Computed values

[r²SCAN] SrZrTeO6 (space group P312): K0 = 96 GPa
[r²SCAN] SrZnBiH (space group P3m1): K0 = 43 GPa
[PET-OMat-S (machine-learned potential)] Ba2AuCuAs2 (space group P-6m2): K0 = 52 GPa
[PET-OMat-S (machine-learned potential)] CoNi4Ru2Al4 (space group P3m1): K0 = 165 GPa
[HSE] KIrTe2 (space group P-3m1): K0 = 51 GPa
[PET-OMAD-S (machine-learned potential)] La2Pd3CuSi4 (space group P-4m2): K0 = 118 GPa
[r2SCAN+D3(BJ)] C7H8N4O (space group P21): K0 = 12 GPa
[GGA-PBEsol] Ag7Ga (space group Pmmm): K0 = 114 GPa
[EAM (force field)] Fe2PtPdNi4 (space group Pmm2): K0 = 168 GPa
[PET-OMat-S (machine-learned potential)] PdCoAu6 (space group I4/mmm): K0 = 137 GPa
[GGA-PBEsol] TaIr3Al2 (space group P4/mmm): K0 = 267 GPa
[PET-OMat-S (machine-learned potential)] Cu2ZnGeS4 (space group Ama2): K0 = 74 GPa
[PET-OMat-S (machine-learned potential)] TiCuNiGa (space group F-43m): K0 = 151 GPa
[r²SCAN] TiOsFeAl (space group F-43m): K0 = 207 GPa
[GGA-PBEsol] CdZnS2 (space group P4/mmm): K0 = 90 GPa
[HSE] Ti3W5 (space group Im-3m): K0 = 235 GPa
[r²SCAN] SrCaCuO2F2 (space group Cmcm): K0 = 108 GPa
[r²SCAN] Y2RuNiGe4 (space group Amm2): K0 = 110 GPa
[rev-vdW-DF2] Ag2HfCl6 (space group R-3): K0 = 23 GPa
[PET-OMat-S (machine-learned potential)] AgCoCu2Al6 (space group P3m1): K0 = 106 GPa
[r²SCAN] Ba3SiAlSn2 (space group Imm2): K0 = 35 GPa
[GGA-PBEsol] MgAs2O6 (space group P-31m): K0 = 144 GPa
[SevenNet-0 (machine-learned potential)] Ti5Co4Cu (space group P4/mmm): K0 = 143 GPa
[PET-OMat-S (machine-learned potential)] CrPt6As (space group P4/mmm): K0 = 169 GPa
[MACE-MPA-0 (machine-learned potential)] Hf4CN2 (space group P1), P1 configuration, 75% heteroatomic pairs: K0 = 240 GPa
[GGA-PBEsol] HfPd4Zn (space group F-43m): K0 = 178 GPa
[GGA-PBEsol] RbCuF6 (space group R-3), at the lattice parameters of CsCuF6: K0 = 7 GPa
[SevenNet-0 (machine-learned potential)] Rh2Pt7 (space group P-31m): K0 = 241 GPa
[MACE-MPA-0 (machine-learned potential)] MoPtCo (space group P21/m): K0 = 253 GPa
[MACE-MPA-0 (machine-learned potential)] Mo3Te2S2 (space group C2/m): K0 = 85 GPa
[PET-OMat-S (machine-learned potential)] Hg3ZnSTe3 (space group R3m): K0 = 38 GPa
[SevenNet-0 (machine-learned potential)] Pt12FeNi2 (space group I4/m): K0 = 220 GPa